indium aluminum arsenide (InAl$_{3}$As$_{4}$) (P$\bar{4}$3m, #215), Fe$_{\mathrm{Al}}$ center, ordered phase of the alloy, optimal growth conditions for incorporation, chemical potentials of -0.04 eV (Fe) and -1.07 eV (Al) relative to their elemental references
functional: r2SCAN with HSE06 band edges
remark: not converged with the cell's size; not checked against measurements
formation energy with Fermi level at valence band top (charge +1): 1.00 eV

diamond (Fd-3m) with Al_C defects at a concentration of 2.8×10²¹ cm⁻³ (site fraction 1.56%), periodic dopants in charge state q = 0, undoped lattice parameters from r2SCAN, w/o SOC
functional: HSE06 on r2SCAN geometries
remark: not checked against measurements; its carriers are neither clearly free nor bound
shift of the conduction band edge on doping (aligned at the host's cores): 0.068 eV
spectral weight kept by the conduction band edge: 94 %
share of the conduction band edge on Al: 2.5 %

hydroxylated anatase TiO2(001), with 4.7 terminal OH per nm², C atom (in C2H3O2; bonded to 2 O and C) of the adsorbed product of the step OH* + AcOH → OAc* + H2O, coverage 0.78 per nm²
functional: PBEsol ΔSCF on r2SCAN+rVV10 geometries
remark: the real surface's full reconstruction is left out; the product may have lower forms; less sure, as electrons probably drifted into a level that the hole pulls down
core-level C 1s binding energy (from the vacuum level of the adsorbate-free surface, calibrated to one measured line): 294.15 eV

HfSiO4 (I41/amd), Pt migration by the interstitial mechanism, path: the lowest for long-range travel along one line, charge +2
functional: hybrid DFT (HSE06)
remark: not checked against measurements
lowest principal value of the saddle's elastic dipole less the ground state's orientation average (positive if it expands the crystal): -3.1 eV
middle principal value of the saddle's elastic dipole less the ground state's orientation average (positive if it expands the crystal): 0.6 eV
highest principal value of the saddle's elastic dipole less the ground state's orientation average (positive if it expands the crystal): 2.9 eV

polar orthorhombic (Pca21) Hf0.5Zr0.5O2 with Sc on 12.5% of the cation sites and compensating vacancies on 3.12% of the O sites, (111) film at +2% biaxial strain, one quasi-random Hf14Zr14Sc4O62 cell, uniform polarization reversal with oxygen crossing the cation planes, through Pbcm
functional: DFT (LDA)
remark: not checked against measurements; the polar phase is strongly distorted
switching barrier: 147.8 meV per formula unit
energy of the reversed state relative to the start, with the dopants left in place: -0.2 meV per formula unit
spontaneous polarization (half the charge switched along c): 86.5 μC/cm²

titanium silicide (TiSi$_{2}$) (Cmcm, #63), Os$_{\mathrm{Si}}$ center, energetically preferred site among the inequivalent ones
functional: DFT (r2SCAN)
remark: not checked against measurements
solution energy (against bulk Os and bulk Si): 0.51 eV

reaction Ni(acac)2* → Ni(CH3C(O)CC(CH3)O)(acac)* + H* on Al/Ni-terminated NiAl(110) precovered with 3.0 C2H5 per nm², 1.64 nm² cell, acac: acetylacetonate
functional: harmonic transition-state theory on optB88-vdW//rev-vdW-DF2
remark: the same calculation in rev-vdW-DF2 missed its lab check on clean surfaces' barriers; may be too fast, as any rise to the separated fragments isn't counted
log10 of the forward rate constant in s⁻¹ (200 °C): -9.6
log10 of the forward rate constant in s⁻¹ (300 °C): -6.0
log10 of the forward rate constant in s⁻¹ (400 °C): -3.4

AlN in the flat-layer P6_3/mmc-type hexagonal structure (planarity imposed), with Zn on 8.33% and Ge on 8.33% of cation sites, cell and ions relaxed to zero stress, single Al$_{40}$Zn$_{4}$Ge$_{4}$N$_{48}$ SQS cell
functional: r2SCAN+rVV10
volume per cation site: 19.85 Å³
c/a ratio: 1.281

θ-Al$_{2}$O$_{3}$ (C2/m, #12), nearest-neighbor V$_{\mathrm{O}}$–H$_{\mathrm{i}}$ pair, charge 0, spin 1/2, on the O site with 3 Al at a mean 1.79 Å, about Cs symmetry, nucleus: Al with 6 O at 1.85 to 2.00 Å, 3.25 Å from the atom with the most spin, mean of 2 alike
functional: DD-PBE0 on HSE06 geometries
remark: this charge is never the stable one
quadrupole coupling eQVzz/h of ²⁷Al: 2.92 MHz
net spin on the atom (in its Voronoi cell): 0.004 electrons

clean Mo(110), N atom (in C8H24N4Ta; bonded to 2 C and Ta, and to Mo of the surface; N-C 1.45 to 1.47 Å, N-Ta 2.35 Å, N-surface Mo 2.19 Å) of reacted Ta(NMe2)5 (split into C8H24N4Ta (on Mo) and C2H6N (on Mo)), adsorbed at an areal density of 0.89/nm²
functional: PBEsol ΔSCF on r2SCAN+rVV10 geometries
remark: not checked against measurements; other products may be lower
core-level N 1s binding-energy shift (relative to N bonded to 2 C and Ta in gaseous Ta(NMe2)5, a mean over 5 such atoms, after adding the adsorbate-free surface's work function): 0.47 eV

reaction 6 AlH3(N(CH3)3)(g) + PtF6(g) → Pt(s) + 6 AlF(g) + 6 N(CH3)3(g) + 9 H2(g)
functional: r2SCAN+rVV10//rev-vdW-DF2
remark: this method missed its lab check, putting depositions too far uphill
electronic reaction energy: -5.86 eV
reaction free energy with each gas at 1 bar (200 °C): -15.36 eV
reaction free energy with each gas at 1 bar (300 °C): -17.20 eV
reaction free energy with each gas at 1 bar (400 °C): -19.04 eV

indium aluminum phosphide (InAl$_{3}$P$_{4}$) (P$\bar{4}$3m, #215), Ru$_{\mathrm{Al}}$ center, ordered alloy
functional: DD-RSH-CAM
distance from the Ru atom to its nearest neighbour, P (charge +1): 2.27 Å
displacement of the Ru atom from the lattice site (charge +1): 0.01 Å
distance from the Ru atom to its nearest neighbour, P (charge 0): 2.31 Å
displacement of the Ru atom from the lattice site (charge 0): 0.04 Å
distance from the Ru atom to its nearest neighbour, P (charge -1): 2.35 Å
displacement of the Ru atom from the lattice site (charge -1): 0.00 Å